With RPBE//r2SCAN+rVV10, we obtain for the reaction O-H* + SiH3(NiPr2) → O-SiH3* + HNiPr2 (first ligand exchange) on hydroxylated monoclinic ZrO2(-111), with 2.3 terminal OH, 2.3 bridging OH and 2.3 H2O per nm² (1.33 nm² cell) (remark: not checked against measurements) a reaction energy (from the separated reactants to the separated products, at the best site found) of -0.62 eV.
With rev-vdW-DF2, we obtain for the reaction Al(N(CH3)2)(Cp)* → Al(Cp)* + N(CH3)2* on Al-terminated D023-ZrAl3(110) (remark: this method puts whole depositions too far uphill) a reaction energy (each species adsorbed separately) of -0.12 eV.
With rev-vdW-DF2, we obtain for the surface dissociation step CH(ad) → C(ad) + H(ad) on CoAl(110), Al/Co termination (remark: not checked against measurements) a reaction energy (each species adsorbed separately) of -0.14 eV.
With r2SCAN+rVV10, we obtain for the reaction Si(SiH3)4(g) + H* → Si(SiH3)3* + SiH4(g) (exchange with a surface group; the two bonds swap partners) at a surface Ge atom next to Ge on H-covered Si(001)-2×1 (2.36 nm² cell) (remark: not checked against measurements) a reaction energy (from the separated reactants to the separated products) of -0.65 eV.
Calculations on the etch step (*N)(*O)2Si(NH2) + HF(g) → (*O)2SiF(NH2) + *NH (HF breaking the Si-N back bond) on amorphous Si$_2$N$_2$O terminated with 1.7 NH$_2$, 3.4 OH and 3.4 NH groups per nm² (reacting Si: initial d(Si-O) = 1.63, 1.64 Å, d(Si-N) = 1.71, 1.72 Å, 1.72 Å bond broken, 1.18 nm² supercell) with rev-vdW-DF2//r2SCAN+rVV10 (remark: not checked against measurements; its edge-sharing tetrahedra may be unusually reactive; one patch of a glass that a learned potential made; one site of one small amorphous model; the surface is metastable, as it has a lower form) yield a reaction energy (from the separated reactants to the product) of -0.50 eV.
Calculations on SiH$_3$CH$_3$* → SiH$_2$CH$_3$* + H* on Co-precovered, Si-terminated CoSi$_2$(111) (5.4 Co/nm²) (in-plane cell area 1.12 nm²) with r2SCAN+rVV10//rev-vdW-DF2 (remark: not checked against measurements; may include the slab's own magnetism; an adsorbed state may be short-lived; it may split as it lands) yield a reaction energy (each species adsorbed separately) of -1.11 eV.
With PBE0-D3(BJ) on r2SCAN+rVV10 geometries, we obtain for the reaction Si-O + CH3OH → Si-OCH3 + H-O of one molecule with one Si-O bond in porous carbon-doped oxide (SiCOH) with a methyl-to-silicon ratio of 2:3 (Si$_{27}$C$_{18}$O$_{45}$H$_{54}$ supercell) (at one 1.63 Å bond in a bridge with Si–O–Si angle 138°, chosen for an energetically low product, nearest neighbours 3 O and 1 C for the attacked Si and 2 Si for the leaving O) (remark: the same calculation in r2SCAN+rVV10 missed its lab check on reaction energies; the glass is a bond-switching model) a reaction energy (from the free gas and the empty glass, negative if favourable) of -0.45 eV.
Calculations on decomposition of adsorbed Hf(NH$_3$)F$_3$ to adsorbed HfF$_3$ and adsorbed NH$_3$ on Hf/N-terminated HfN(100) with RPBE//rev-vdW-DF2 (remark: this method puts whole depositions too far uphill) yield a reaction energy (each species adsorbed separately) of -0.20 eV.
With rev-vdW-DF2, we obtain for Ni(CO)* → Ni* + CO* on the Al-terminated (100) surface of NiAl (remark: this method puts whole depositions too far uphill) a reaction energy (each species adsorbed separately) of 0.23 eV.
Calculations on the reaction Ta(cyclo[CCHCHCHCH])(Cp)* → Ta(Cp)* + cyclo[CCHCHCHCH]* on N-terminated ε-TaN(10-11) with optB88-vdW//rev-vdW-DF2 (remark: this method puts whole depositions too far uphill; an adsorbate's ring lies on the surface, and has nearly left its metal) yield a reaction energy (each species adsorbed separately) of 0.18 eV.
With rev-vdW-DF2//r2SCAN+rVV10, we obtain for the reaction MoO2Cl2 → MoO2Cl* + Cl* (dissociative adsorption) on adsorbate-free Ge(100) reconstructed p(2×2) with buckled dimers (A = 1.28 nm² per surface cell) (remark: not checked against measurements; its electronic state is in doubt) a reaction energy (from the separated reactants to the product) of -1.56 eV.
Calculations on the reaction cyclo[C(CHCH3)CHCHCHCH]* → cyclo[C(CHCH2)CHCHCHCH]* + H* on Ni/Si-terminated NiSi(010) (axes b < a < c) with RPBE//rev-vdW-DF2 (remark: not checked against measurements) yield a reaction energy (each species adsorbed separately) of 0.13 eV.
Calculations on the reaction O-H* + Ti(NMe2)4 → O-Ti(NMe2)3* + HNMe2 (first ligand exchange) on GaN(0001) with three quarters of the topmost Ga atoms bearing OH and the remaining quarter bearing H$_2$O (A = 1.05 nm² per surface cell) with RPBE//r2SCAN+rVV10 (remark: not checked against measurements; other bonds change too; the polar slab has an unscreened field) yield a reaction energy (from the separated reactants to the separated products) of -0.59 eV and a reaction energy (from the separated reactants to the adsorbed products, before desorption) of 1.07 eV.
With r2SCAN+rVV10, we obtain for the etch step (*N)2(*NH)Si(NH2) + HF(g) → (*N)(*NH)SiF(NH2) + *NH (HF breaking the Si-N back bond (to *N), with a neighbouring group of the surface as the proton's relay) on amorphous Si$_3$N$_4$ functionalized with NH$_2$ (4.3/nm²) and NH (4.3/nm²) (at the Si atom initially coordinated to four N atoms at 1.71, 1.71, 1.81 and 1.85 Å, breaking the 1.85 Å bond, 1.16 nm² supercell) (remark: not checked against measurements; its edge-sharing tetrahedra may be unusually reactive; one patch of a glass that a learned potential made; one site of one small amorphous model; the surface is metastable, as it has a lower form) a reaction energy (from the separated reactants to the product) of -2.26 eV.
Calculations on loss of one Cl atom from adsorbed SiCl$_2$ to the surface, forming SiCl* and Cl*, on Si-terminated Mo$_5$Si$_3$(110) with optB88-vdW//rev-vdW-DF2 (remark: not checked against measurements) yield a reaction energy (each species adsorbed separately) of -0.30 eV.
Calculations on the conversion of adsorbed Si$_2$H$_6$ and adsorbed fluorine into adsorbed SiH$_3$SiH$_2$ and adsorbed HF on Si/Ti-terminated Ti$_5$Si$_3$(0001) with RPBE//rev-vdW-DF2 (remark: not checked against measurements; the program warned about an electronic state) yield a reaction energy (each species adsorbed separately) of 1.91 eV.
With optB88-vdW//rev-vdW-DF2, we obtain for the reaction Mo((CH3)3CN)2(N(CH3)2)2* → Mo((CH3)3CN)2(CH3NCH2)(N(CH3)2)* + H* on Mo/Si-terminated tetragonal MoSi2(110) (remark: this method puts whole depositions too far uphill) a reaction energy (each species adsorbed separately) of 0.15 eV.
Calculations on the reaction Ni(dmap)2* → Ni(CH3N(CH3)CH2C(CH3)O)(dmap)* + H* on Ni(111) (dmap: 1-dimethylamino-2-propoxide) with RPBE//rev-vdW-DF2 (remark: this method puts whole depositions too far uphill) yield a reaction energy (each species adsorbed separately) of 0.09 eV.
Calculations on the reaction B-O + H2 → B-H + H-O of one molecule with one B-O bond in boron-doped amorphous silica (4 B per 15 Si, Si$_{30}$B$_8$O$_{72}$ supercell) (averaged over 3 representative bonds) with PBE0-D3(BJ) on r2SCAN+rVV10 geometries (remark: the same calculation in r2SCAN+rVV10 missed its lab check on reaction energies; the glass is a bond-switching model; at some sites the attacked bond doesn't fully break) yield a reaction energy (from the free gas and the empty glass, negative if favourable) of 0.89 eV.
With r2SCAN+rVV10, we obtain for the reaction OH* + tBuOH → OtBu* + H2O (surface group's replacement) on hydroxylated cubic bixbyite In$_2$O$_3$(111) with 3.4 bridging OH groups per nm² (A = 1.78 nm² per surface cell) (remark: not checked against measurements; the product isn't quite the equation's) a reaction energy (from the separated reactants to the separated products) of -0.34 eV, a reaction energy (from the separated reactants to the adsorbed products, before desorption) of -1.05 eV and a desorption energy of the gaseous product of 0.71 eV.
Calculations on the reaction SiH2OC(CH3)(CHC(CH3)(O))* → acac* + SiH2* on Pt(111) (acac: acetylacetonate) with r2SCAN+rVV10//rev-vdW-DF2 (remark: not checked against measurements) yield a reaction energy (each species adsorbed separately) of 0.45 eV.
Calculations on the surface reaction SiCl$_2$(ads) → SiCl(ads) + Cl(ads) on Co/Si-terminated CoSi(100) initially covered with 10.2 O adatoms per nm² (in-plane cell area 1.17 nm²) with optB88-vdW//rev-vdW-DF2 (remark: not checked against measurements; the surface itself rearranges; the layer rearranges into a lower form than its reference; an adsorbed state may be short-lived; may include a further rebuilding of the surface) yield a reaction energy (each species adsorbed separately) of -0.14 eV.
Calculations on the reaction Sc(Me-amd)Cp2* + H* → Sc(Me-amd)(Cp)* + CpH* on Sc/Si-terminated ScSi(010) (axes c < a < b) (Me-amd: N,N'-dimethylacetamidinate) with RPBE//rev-vdW-DF2 (remark: this method puts whole depositions too far uphill; an adsorbate's ring lies on the surface, and has nearly left its metal) yield a reaction energy (each species adsorbed separately) of 0.03 eV.
With r2SCAN+rVV10, we obtain for the reaction O-SiH2(NEt2)* + OH → O-SiH2(NEtCHMe)* + H2O (hydrogen abstraction by a radical; following O-H* + SiH2(NEt2)2 → O-SiH2(NEt2)* + HNEt2; the grafted Si is bonded to one O of the surface) on α-cristobalite SiO2(101) with 4.9 single silanols per nm² (1.63 nm² cell) (remark: not checked against measurements) a reaction energy (from the separated reactants to the separated products) of -1.15 eV, a reaction energy (from the separated reactants to the adsorbed products, before desorption) of -1.40 eV and a desorption energy of the gaseous product of 0.25 eV.